DFT results

At the r²SCAN level, hexagonal Ge3 Nb2 Zr3 [P6_3/mcm] shows an enthalpy of formation of -0.80 eV/atom.
According to G0W0 from r2SCAN (with r2SCAN's spin-orbit coupling added), olivine-type Mg2SnSe4 has a smallest vertical gap minus band gap by single-shot GW including spin-orbit effects of 0.00 eV.